A (100)-oriented film of K<sub>2</sub>NaScF<sub>6</sub> (approximately 12 Å thick, with Br on the outermost F sites) was studied in GGA-PBEsol, where its computed E<sub>g</sub>^dir equals 3.891 eV.
Within r²SCAN, K substituting for Ba (8-fold site) in Ba4IrO6 [R-3c] (1 in 16) is found to have a computed max. energy gap near E<sub>F</sub> of 1.467 eV and a computed electronic gap between occupied and empty levels of 0.000 eV.
A (110)-oriented surface of tetragonal Ru<sub>4</sub>FeGa<sub>5</sub> [P4/mmm] (slab thickness = 6.3 Å) was studied in HSEsol (remark: doubtful), where its vacuum work function equals 4.86 eV.
Within r²SCAN, the (100) surface of TaVMo [P4/nmm] (6.2 Å film) is found to have an average nearest-neighbour interatomic distance of 2.511 Å, a film thickness (nucleus to nucleus) of 4.522 Å and a minimum distance between any two atoms of 2.323 Å.
Within HSE, a (101)-oriented surface of tetragonal Zr<sub>4</sub>CoGa [P4/mcc] (slab thickness = 8.3 Å) is found to have a vacuum work function of 3.58 eV.
Within GGA-PBEsol, a neutral O vacancy defect in rhombohedral MnB<sub>2</sub>GeO<sub>6</sub> [R-3] (40 atoms per supercell, pure elements as reference) is found to have a defect formation enthalpy ΔH<sub>f</sub> of 5.35 eV.
A (11-20)-oriented surface of trigonal InAl<sub>2</sub>NAs<sub>2</sub> [P3m1] (slab thickness = 7.7 Å) was studied in GGA-PBEsol, where its valence band maximum below the vacuum level equals 5.36 eV.
monoclinic Cd<sub>2</sub>MgS<sub>3</sub> [Cc] was studied in HSE, where its mean Mg–neighbor distance (4 nearest neighbors) equals 2.451 Å.
Within r²SCAN, a (100)-oriented surface of tetragonal CoNi<sub>2</sub>Zn [I4/mmm] (slab thickness = 5.3 Å) is found to have a vacuum work function of 4.70 eV.
Within HSE, a Se dopant on a Cl site in rhombohedral RbNbCl<sub>6</sub> [R-3m] (1-in-24 replacement) is found to have a computed max. energy gap near E<sub>F</sub> of 1.935 eV, a computed electronic gap between occupied and empty levels of 1.935 eV, a total spin moment per cell of 1 μ_B and a maximum site-projected spin moment of 0.540 μ_B.
A two-dimensional structure of monoclinic ZrPt<sub>2</sub>Se<sub>4</sub>Te<sub>2</sub> [Cm] (thickness 1 layer) was studied in r2SCAN+rVV10+SOC (remark: doubtful), where its EA equals 4.80 eV.
Measurements on V3B2 (P4/mbm) find a band gap of 0 eV (metallic, no gap). Within HSE, orthorhombic V<sub>3</sub>B<sub>2</sub> [Cmcm] is found to have a computed band gap of 0.00 eV.
A neutral Se vacancy defect (site 4 of 6) in triclinic ordered In<sub>0.5</sub>Ga<sub>0.5</sub>S<sub>0.25</sub>Se<sub>0.75</sub> [P1] (32 atoms per supercell, pure elements as reference) was studied in r2SCAN+D3(BJ), where its defect formation enthalpy ΔH<sub>f</sub> equals 2.66 eV.
A neutral O vacancy defect (site 1 of 2) in tetragonal YGe<sub>2</sub>TaO<sub>8</sub> [I-4m2] (36-atom host supercell) was studied in r²SCAN, where its maximum host-atom displacement equals 0.339 Å.
monoclinic MgZnSn<sub>3</sub>O<sub>8</sub> [Cm] was studied in HSE, where its cell parameter a equals 9.990 Å, its b-axis length equals 6.122 Å and its cell length c equals 5.363 Å.
A Si dopant on a C site in rhombohedral YScCS [R3m] (1-in-13 replacement) was studied in r2SCAN+rVV10, where its computed electronic gap between occupied and empty levels equals 0.000 eV.
Within GGA-PBEsol, a (101)-oriented surface of tetragonal FePt<sub>4</sub>Pd [P4/mmm] (slab thickness = 10.6 Å) is found to have a computed band gap of 0.00 eV.
Within SCAN+rVV10, hexagonal YTaN<sub>2</sub> [P6<sub>3</sub>/mmc] is found to have a DOS within ~0.4 eV of E<sub>F</sub> of 0.037 states/eV per atom.
Within HSE, the (010) surface of Au3Sn2Bi [P21/m] (6.3 Å film) is found to have a vacuum work function of 4.49 eV.
A neutral P vacancy defect in tetragonal ordered In<sub>0.25</sub>Ga<sub>0.75</sub>P<sub>0.5</sub>Sb<sub>0.5</sub> [P-4m2] (32 atoms per supercell, pure elements as reference) was studied in PET-OMat-S (machine-learned potential) (remark: doubtful), where its defect formation enthalpy ΔH<sub>f</sub> equals 2.35 eV.
CaSc2Cu9 [C2/m] was studied in r²SCAN (remark: doubtful: the k-mesh, or the interpolation on it, may be too coarse), where its DOS within ~0.4 eV of E<sub>F</sub> equals 0.572 states/eV per atom.
A (010)-oriented surface of orthorhombic Hf<sub>3</sub>Rh<sub>2</sub>CuGaAl<sub>2</sub> [Amm2] (slab thickness = 6.2 Å) was studied in HISS (remark: doubtful: it includes the strain energy of another functional's geometry), where its specific surface energy equals 2.41 J/m².
A (10-10)-oriented surface of hexagonal Hf<sub>6</sub>PdGa<sub>2</sub> [P-62m] (slab thickness = 20.2 Å) was studied in mBEEF (remark: doubtful: it includes the strain energy of another functional's geometry), where its specific surface energy equals 2.05 J/m².
Within r²SCAN, a (110)-oriented surface of tetragonal V<sub>4</sub>CrCo [P4/mmm] (slab thickness = 4.1 Å) is found to have a computed band gap of 0.00 eV.
Within r²SCAN, cubic Cs<sub>2</sub>KRhF<sub>6</sub> [Fm-3m] is found to have a V/N of 18.6 A^3/atom.
rhombohedral AgZn<sub>2</sub>Ga [R3m] was studied in HISS (remark: doubtful: the k-mesh, or the interpolation on it, may be too coarse), where its DOS within ~0.4 eV of E<sub>F</sub> equals 0.236 states/eV per atom.
A Ge dopant on an As site (site 1 of 2) in triclinic Sc<sub>6</sub>P<sub>2</sub>As<sub>3</sub>Sb [P-1] (1-in-9 replacement) was studied in r²SCAN, where its substitutional energy equals 1.87 eV.
A (010)-oriented surface of monoclinic W<sub>2</sub>CoNi [C2/m] (slab thickness = 4.2 Å) was studied in PBEsol+DMFT, where its largest long-lived d-shell local moment in the paramagnetic state equals 0.624 μ_B, its maximum instantaneous local moment of a d shell equals 1.546 μ_B and its quasiparticle mass renormalisation equals 1.626.
Within GGA-PBEsol, Ni substituting for Zn (next to 4 Al and 8 Zn) in Zn3Al [P4/mmm] (1 in 24) (remark: doubtful) is found to have a substitutional energy of -0.90 eV.
A (110)-oriented surface of orthorhombic Zr<sub>4</sub>N [Cmce] (slab thickness = 11.1 Å) was studied in MS-B86bl (remark: doubtful: it includes the strain energy of another functional's geometry), where its specific surface energy equals 2.21 J/m².
A two-dimensional structure of orthorhombic ordered ScOCl<sub>0.5</sub>Br<sub>0.5</sub> [Pmm2] (layer count 2) was studied in r2SCAN+D3(BJ) (remark: doubtful), where its EA equals 4.07 eV.
A Ga dopant on a Zn site (3-fold site) in monoclinic Sr<sub>2</sub>PdZn<sub>5</sub> [P2<sub>1</sub>/m] (1-in-20 replacement) was studied in optPBE-vdW (remark: doubtful: it includes the strain energy of another functional's geometry), where its substitutional energy equals -0.24 eV.